Computed values

molybdenum boride (MoB4) (space group #71) | DFT-PBE | cell parameter a 2.961 Å | b 4.979 Å | lattice constant c 5.775 Å
Al5In3P6As2 (space group #5) | r²SCAN+D3(BJ) (remark: doubtful: it includes the strain energy of another functional's geometry) | formation energy referenced to the I212121 phases of In4P3As and Al4P3As 12.59 meV per atom